Calculated properties

Calculations on the surface reaction CH2CHCHCH2* + O* ⟶ CH2CHCCH2* + OH* on the Mo(110) slab with harmonic transition-state theory on r²SCAN+rVV10//rev-vdW-DF2 (remark: the same calculation in rev-vdW-DF2 missed its lab check on barriers) yield a log10(kf/s⁻¹) at 200 °C, per site at unit coverages of -1.5, a log10(kf/s⁻¹) at 300 °C, per site at unit coverages of 1.0, a log10(kf/s⁻¹) at 400 °C, per site at unit coverages of 2.9 and a lg(k_rev/s⁻¹) at 300 °C, site-normalised, unit coverages of 5.8.
With optB88-vdW//PBE0-D3(BJ), we obtain for the gas-phase reaction Si3H8 → Si2H6 + SiH2 (remark: not checked against measurements) a reaction enthalpy at 298 K of 227.2 kJ/mol.